Calculated properties

Rh2Pt6Cu (space group C2/m, no. 12)
functional: r²SCAN
field gradient Vzz (Rh): -0.24 ×10²¹ V/m²

ordered Sn0.5Ge0.5Te (space group Pnma, no. 62), electrons
functional: HSE06 + SOC
Seebeck coefficient at 600 K (doping 1e+18 per cm³): -359 μV/K
Seebeck coefficient at 600 K (doping 1e+19 per cm³): -347 μV/K
Seebeck coefficient at 600 K (doping 1e+20 per cm³): -167 μV/K
Seebeck coefficient at 600 K (doping 1e+21 per cm³): -68 μV/K

ZrCoPt2 (space group P4/mmm, no. 123)
functional: r2SCAN + SOC
magnetic anisotropy constant: 0.13 MJ/m³
magnetic anisotropy energy: 0.050 meV per magnetic atom

a-Si2N2O, N monovacancy (V_N), avg. over sites
functional: HSE06
remark: this method missed its lab check in oxides; a learned potential made the glass
vertical level below conduction band (charge +1 to 0): 0.43 eV
vertical level below conduction band (charge 0 to -1): 0.32 eV